Calculated properties

BaSn2Te3 (P-3m1)
functional: GGA-PBEsol
elastic Debye temperature θD: 198.2 K

NbTaW2Si2 (Fmm2)
functional: HSE
elastic Debye temperature θD: 413.9 K

Mg5S3Te2 (Imm2)
functional: PET-MAD-S 1.6 (machine-learned potential)
elastic Debye temperature θD: 278.5 K

ZrTi2Ru (P4/mmm)
functional: GGA-PBEsol
elastic Debye temperature θD: 411.4 K

Pt3Pd3Ag3CdIn2 (Cmm2)
functional: GGA-PBEsol
elastic Debye temperature θD: 259.9 K

TaZnGaMg (I-4m2)
functional: HSE
elastic Debye temperature θD: 319.8 K

HgBeC4N4S4 (I-4)
functional: GGA-PBEsol
elastic Debye temperature θD: 153.0 K

Hf2AlN (R-3m)
functional: HSE
elastic Debye temperature θD: 404.8 K

TaPt (Amm2)
functional: GGA-PBEsol
elastic Debye temperature θD: 276.7 K

Nb5Cr (Cmmm)
functional: GGA-PBEsol
elastic Debye temperature θD: 252.2 K

Ti3InB4 (Pmmm)
functional: HSE
elastic Debye temperature θD: 766.8 K

V2TaCrNb2C6 (C2)
functional: MACE-MPA-0 (machine-learned potential)
remark: not the ground state
elastic Debye temperature θD: 646.4 K

Ba2PtSe (P4/mmm)
functional: GGA-PBEsol
elastic Debye temperature θD: 180.3 K

Mg2HgZn2Te5 (R3m)
functional: GGA-PBEsol
elastic Debye temperature θD: 176.7 K

SnGe3S2Se2 (R3m)
functional: r²SCAN
remark: doubtful: it relaxed to a cell whose proportions differ from the given one's by over 8%
elastic Debye temperature θD: 220.6 K

MgScZn4 (Pmmm)
functional: HSE
elastic Debye temperature θD: 370.1 K

LaAuSi2 (R-3m)
functional: GGA-PBEsol
elastic Debye temperature θD: 284.6 K

FrScO2 (P6_3/mmc)
functional: HSE
elastic Debye temperature θD: 337.4 K

Ba2SrSb2 (P-3m1)
functional: vdW-DF-cx
elastic Debye temperature θD: 145.7 K

InGa4AlNAs5 (Cm)
functional: PET-OMat-S (machine-learned potential)
elastic Debye temperature θD: 326.1 K

HfZrP2S2 (Imm2)
functional: GGA-PBEsol
elastic Debye temperature θD: 463.1 K

MgGa2PbN4 (I-42m)
functional: GGA-PBEsol
elastic Debye temperature θD: 452.0 K

Ti3N4 (C2/m)
functional: LDA
elastic Debye temperature θD: 863.4 K

Ba4SrO5 (I4/m)
functional: GGA-PBEsol
elastic Debye temperature θD: 315.9 K